DFT results

[HSE12] HfMgSb (P4/nmm, #129), (001) face, film 7.3 angstroms in thickness (remark: doubtful): density of states within about 0.2 eV of the Fermi level = 0.223 states/eV per atom
[DFT-PBEsol] GeHgSb2 (I-42d, #122): density of states within about 0.2 eV of the Fermi level = 0.076 states/eV per atom
[DFT-r2SCAN] C3Cr2Ti2 (C2/m, #12), (001) face, film 4.8 angstroms in thickness (remark: doubtful: the cells may be in different spin or electronic states, so their differences needn't come from the stated change): density of states within about 0.2 eV of the Fermi level = 0.580 states/eV per atom
[HSE12s] Ti3MoC3N (R3m): density of states within about 0.2 eV of the Fermi level = 0.288 states/eV per atom
[AM05] Al4NiSc (P21/m, #11), (110) face, film 11.4 angstroms in thickness: density of states within about 0.2 eV of the Fermi level = 0.463 states/eV per atom
[DFT-r2SCAN] AgAl3Co2 (P4/mmm, #123), (110) face, film 4.0 angstroms in thickness: density of states within about 0.2 eV of the Fermi level = 0.402 states/eV per atom, spin polarisation near the Fermi level = -14.04 %, largest spin moment on one atom = 1.201 μB
[DFT-r2SCAN] Co6TaTi5 (Cmmm, #65), (010) face, film 18.8 angstroms in thickness (remark: doubtful): density of states within about 0.2 eV of the Fermi level = 0.665 states/eV per atom, spin polarisation near the Fermi level = 56.74 %, largest spin moment on one atom = 1.431 μB
[DFT-HSE06] Ta8Ru (I4/mmm), (110) surface, 13.8 Å film: density of states within about 0.2 eV of the Fermi level = 0.711 states/eV per atom
[HLE17] AsMoP (C2/m, #12), (110) face, film 5.9 angstroms in thickness: density of states within about 0.2 eV of the Fermi level = 0.571 states/eV per atom
[DFT-r2SCAN] LaNi3Si2 (P63/mmc, #194), (10-10) face, film 6.8 angstroms in thickness: density of states within about 0.2 eV of the Fermi level = 0.575 states/eV per atom
[DFT (LDA)] Au4Ag3Sn2 (C2/m), (100) surface, 8.7 Å film (remark: doubtful: the cells may differ in a second way, such as a distortion that only some of them made, so their differences needn't come from the stated change): density of states within about 0.2 eV of the Fermi level = 0.272 states/eV per atom
[SG4] Ge2Zn2Zr (Cmcm, #63): density of states within about 0.2 eV of the Fermi level = 0.292 states/eV per atom